We ran DFT (r2SCAN) on the (11-20) face of RhKTe₂ (R3m, #160) (10.2 Å thick) and found that its electron affinity χ is 3.5 eV.
When the (001) surface of SrSnF6 (Fm-3m) (17.5 Å film) is calculated with hybrid DFT (HSE06), the electron affinity χ is 3.3 eV.
When the (1 0 0) face of AlGa₂In₂As₅ (I-4m2, #119) (8.2 Å thick) is calculated with DFT (LDA), the electron affinity χ is 4.1 eV.
When the (1 0 0) face of SnLa₃Sb₂ (Immm, #71) (9.0 Å thick) is calculated with DFT (r2SCAN), the electron affinity χ is 3.6 eV.
We ran HSE06+D3(BJ) on an atomically thin sheet of Sn₄ZrS₂Se₈ (Cm, #8) (2 layers thick) and found that its electron affinity χ is 5.5 eV.
When the (0 1 0) face of SnPb₃S₄ (C2/m, #12) (8.3 Å thick) is calculated with r2SCAN+SOC, the electron affinity χ is 3.6 eV.
When a sheet of AlCl3 (R-3) (3 layers) is calculated with HLE17, the electron affinity χ is 3.5 eV.
We ran r2SCAN+D3(BJ)+SOC on an atomically thin sheet of HgB₂C₈N₈ (P-3m1, #164) (2 layers thick) and found that its electron affinity χ is 5.0 eV.
We ran hybrid DFT (HSE06) on the (010) surface of Pt3SSe3Te2 (Cm) (3.9 Å film) (remark: doubtful: this k-mesh is coarse for a metal) and found that its electron affinity χ is 4.2 eV.
When the (11-20) surface of NaInSe2 (R-3m) (7.9 Å film) is calculated with LAK, the electron affinity χ is 3.2 eV.
We ran DFT-PBEsol on the (1 0 0) face of SrS₃ (P-42₁m, #113) (13.3 Å thick) and found that its electron affinity χ is 4.0 eV.
We ran DFT (r2SCAN) on the (0 1 0) face of Cu₂BaSe₂ (Pnma, #62) (8.3 Å thick) and found that its electron affinity χ is 2.5 eV.
We ran HSE06+D3(BJ) on an atomically thin sheet of GeP (R-3m, #166) (4 layers thick) and found that its electron affinity χ is 4.6 eV.
When the (100) surface of CdHg2Zn2Te5 (C2) (20.0 Å film) is calculated with DFT-PBEsol, the electron affinity χ is 4.5 eV.
We ran DFT (LDA) on an atomically thin sheet of Nb₃TeI₇ (P3m1, #156) (3 layers thick) (remark: doubtful) and found that its electron affinity χ is 4.4 eV.
We ran optB86b-vdW on a neutral Te-site vacancy (6-fold site) in a sheet of Bi₂Sb₂S₃Te₃ (20-site supercell) and found that its electron affinity χ is 4.8 eV.